{"formula": "CH₂ on Ru(0001) with 2.9 TMM nm⁻² preadsorbed", "case": "1.02 nm² cell, tmm: trimethylenemethane", "xc": "rev-vdW-DF2", "minimum bond length from adsorbed-species carbon to surface ruthenium [Å]": 2.02, "minimum bond length from adsorbed-species hydrogen to surface ruthenium [Å]": 1.81, "max. C-H bond length (adsorbate) [Å]": 1.20}